Computed values

At the rev-vdW-DF2 level, solid Ti(C4H9O)(C6H6NO)2(OiPr) (C4H9O has SMILES CC(C)C[O-], C6H6NO has SMILES [O-]Cc1ccccn1) (P21/c molecular crystal with 4 formula units in the primitive unit cell) (remark: this method missed its lab check on differences between like compounds; this functional's sublimation energies depend on the pseudopotentials) shows an electronic sublimation energy (no vibrational corrections) of 171.1 kJ/mol, a subl. enthalpy (298 K, ΔE_static − 2RT approximation) of 166.1 kJ/mol, a cohesive energy of the crystal relative to unrelaxed molecules of 181.2 kJ/mol and an energy of the gas-phase optimised molecule relative to the isolated molecule in its crystal conformation of -10.2 kJ/mol.